amorphous SiO2 slab with an areal density of 4.1 OH per nm², etch step (*O)3Si(OH) + HF(g) → (*O)2SiF(OH) + *OH (HF breaking the Si-O back bond), at a site where one Si atom starts bonded to O at 1.59, O at 1.61, O at 1.64, O at 1.65 Å, 1.45 nm² cell | transition-state theory on rev-vdW-DF2//r2SCAN+rVV10 (remark: r2SCAN+rVV10 missed its lab check on barriers; a higher saddle may lie on the way; one patch of a glass that a learned potential made; one site of one small amorphous model; the surface is metastable, as it has a lower form) | log10(rate/s⁻¹) per free site, from the gas at 1 Torr and 250 °C -4.2 | log10(rate/s⁻¹) per free site, from the gas at 1 Torr and 600 °C -1.6 | log10 of the rate constant (s⁻¹) from the adsorbed state at 25 °C -9.7 | log10 of the rate constant (s⁻¹) from the adsorbed state at 250 °C -0.1 | log10 of the rate constant (s⁻¹) from the adsorbed state at 600 °C 5.1
Si(110) covered with adsorbed hydrogen, reaction CH3(g) + H* → CH4(g) (abstraction by a radical) at a surface Si atom, 1.25 nm² cell | transition-state theory on r2SCAN+rVV10 (remark: this method missed its lab check on barriers) | log10(r/s⁻¹) per free site from the gas at 1 Torr and 400 °C 4.0 | log10(r/s⁻¹) per free site from the gas at 1 Torr and 600 °C 4.1 | log10(r/s⁻¹) per free site from the gas at 1 Torr and 800 °C 4.2 | log10(r/s⁻¹) per free site from the gas at 1 Torr and 1000 °C 4.3
Si(001)-(2×1) with all other surface sites capped by H, reaction Si3H8(g) → Si2H5* + SiH3* (dissociative adsorption; Si2H5 goes to the Ge atom and SiH3 to the Si atom) at the two atoms of one dimer (bare Si and bare Ge), 2.36 nm² cell | transition-state theory on RPBE//r2SCAN+rVV10 (remark: r2SCAN+rVV10 missed its lab check on barriers) | log10(rate/s⁻¹) per free site from the gas at 1 Torr, 400 °C -6.9 | log10(rate/s⁻¹) per free site from the gas at 1 Torr, 600 °C -5.2 | log10(rate/s⁻¹) per free site from the gas at 1 Torr, 800 °C -4.1 | log10(rate/s⁻¹) per free site from the gas at 1 Torr, 1000 °C -3.3